First-principles data

## ZrS2, sheet
LDA results
electron affinity: 5.54 eV

## aluminium trichloride, isolated sheet, +2% biaxial strain in its plane
HSE06@PBE results
electron affinity: 1.98 eV

## germanium(II) sulfide, isolated sheet
rev-vdW-DF2 results
electron affinity: 3.51 eV

## titanium trisulphide, isolated sheet
PBE results
electron affinity: 5.18 eV